1. amorphous SiO2 surface with 4.1 F atoms per nm², reaction MoCl5 → MoCl4* + Cl*, slab cell with a surface area of 1.45 nm²: HSE06-D3(BJ)//r2SCAN+rVV10 (remark: r2SCAN+rVV10 missed its lab check on barriers; one patch of a glass that a learned potential made; the slab has a lower form) activation barrier (from the adsorbed state) 2.86 eV, transition-state energy (relative to the separated reactants) 1.97 eV